Simulation summary

- OH-covered a-SiO<sub>2</sub> with 4.1 OH nm⁻², reaction O-H* + O-VCl3* → (O)2VCl2* + HCl (later ligand exchange; following O-H* + VCl4 → O-VCl3* + HCl; the grafted V is bonded to one O and one OH of the surface), 1.45 nm² cell: transition-state theory on HSE06-D3(BJ)//r2SCAN+rVV10 with a CCSD(T) cluster correction (remark: r2SCAN+rVV10 missed its lab check on barriers; one patch of a glass that a learned potential made) log₁₀ of the first-order rate constant for barrier crossing at 100 °C, in s⁻¹ 1.7, log₁₀ of the first-order rate constant for barrier crossing at 200 °C, in s⁻¹ 4.0, log₁₀ of the first-order rate constant for barrier crossing at 300 °C, in s⁻¹ 5.5, log₁₀ of the first-order rate constant for barrier crossing at 400 °C, in s⁻¹ 6.6
- (111)-oriented bixbyite Y<sub>2</sub>O<sub>3</sub> with a clean surface, ligand transfer O* + BF3 → O-BF2* + F*, which hands F to a top Y atom (originally bonded to 5 O), 1.94 nm² cell: transition-state theory on RPBE//r2SCAN+rVV10 (remark: not checked against measurements; the ligand ends on another atom) log10 k (k in s⁻¹) at 150 °C, starting from the adsorbed state 8.9, log10 k (k in s⁻¹) at 250 °C, starting from the adsorbed state 9.8, log10 k (k in s⁻¹) at 350 °C, starting from the adsorbed state 10.5
- β-Si<sub>3</sub>N<sub>4</sub>(0001) with surface group densities of 6.0 nm⁻² for NH<sub>2</sub> and 6.0 nm⁻² for NH, etch step (*N)2(*NH)SiH + HF(g) → (*N)2SiHF···*NH2 (HF adding across the Si-N back bond (to *NH)), 1.50 nm² cell: transition-state theory on RPBE//r2SCAN+rVV10 (remark: r2SCAN+rVV10 missed its lab check on barriers; a higher saddle may lie on the way) log₁₀ of the surface reaction rate constant k (s⁻¹) from the adsorbed state at 25 °C -8.4, log₁₀ of the surface reaction rate constant k (s⁻¹) from the adsorbed state at 250 °C 0.7, log₁₀ of the surface reaction rate constant k (s⁻¹) from the adsorbed state at 600 °C 5.5
- germanium (100) surface in the 2×1 reconstruction with one hydrogen atom at each end of every dimer, etch step (*Ge)Ge(OH)3 + H2O(g) + NH3(g) → *GeH + Ge(OH)4(g) + NH3(g) (H2O breaking the last Ge-Ge back bond, with NH3 as the proton's relay; once the site has reacted with 2 H2O), 1.28 nm² cell: transition-state theory on RPBE//r2SCAN+rVV10 (remark: r2SCAN+rVV10 missed its lab check on barriers; this method's largest rise lies between other states) log₁₀ of the surface reaction rate constant k (s⁻¹) from the adsorbed state at 25 °C 5.3, log₁₀ of the surface reaction rate constant k (s⁻¹) from the adsorbed state at 250 °C 9.0, log₁₀ of the surface reaction rate constant k (s⁻¹) from the adsorbed state at 600 °C 11.1